Simulation summary

| crystal | space group | system | theory | remark | result |
|---|---|---|---|---|---|
| alpha-quartz SiO2 | P3221 | interstitial Au, net spin 0 μB at charge +1 and 1 μB at charge 0 | DD-r2SCAN | one charge is never the lowest (negative U); such values missed their lab check | vertical luminescence energy for conduction-band electron capture, initial defect charge +1 1.52 eV; vertical electron photoionization energy of the defect in charge state 0 5.40 eV; vertical PL energy, valence band hole captured by the defect at q = 0 5.18 eV; vertical photoionization energy for hole emission from charge state +1 9.06 eV |
| monoclinic HfO2 | P21/c | Ru on Hf's site, net spin 2 μB at charge 0 and 1 μB at charge -1 | HSE06 | such energies were too low in their lab check | vertical luminescence energy for conduction-band electron capture, initial defect charge 0 2.10 eV; vertical electron photoionization energy of the defect in charge state -1 3.80 eV |
| 3C-silicon carbide | F4̄3m | vacancy on the silicon sublattice, μ_tot(q = 0) = 2 μB, μ_tot(q = -1) = 3 μB, q = 0 in a metastable atomic configuration | HISS | may be a broken-symmetry spin state; such values missed their lab check | vertical luminescence energy for conduction-band electron capture, initial defect charge 0 0.68 eV; vertical electron photoionization energy of the defect in charge state -1 1.19 eV; vertical PL energy, valence band hole captured by the defect at q = -1 1.57 eV; vertical photoionization energy for hole emission from charge state 0 2.07 eV |
| diamond cubic Si | Fd-3m | Cu on Si's site, net spin 0 μB at charge -1 and 1 μB at charge -2 | HSE06 | the spin is unsure; such energies were too low in their lab check | vertical luminescence energy for conduction-band electron capture, initial defect charge -1 0.08 eV; vertical electron photoionization energy of the defect in charge state -2 0.29 eV; vertical PL energy, valence band hole captured by the defect at q = -2 0.85 eV; vertical photoionization energy for hole emission from charge state -1 1.06 eV |